First-principles data

* KCsSe (space group #194): r2SCAN+rVV10 density 3.95 g/cm³, energy above competing phases 33 meV/atom, cohesive energy 2.77 eV/atom
* Ni₂LiH₃ (space group #164): r²SCAN density 5.39 g/cm³, energy above competing phases 84 meV/atom, cohesive energy 3.14 eV/atom, states at Fermi level 0.26 per eV per atom
* SrSiAsP (space group #24): r2SCAN+rVV10 density 3.85 g/cm³, energy above competing phases 29 meV/atom, cohesive energy 4.13 eV/atom
* Be(BF4)F (space group Pnma): r²SCAN density 2.51 g/cm³, energy above competing phases -2 meV/atom, cohesive energy 5.27 eV/atom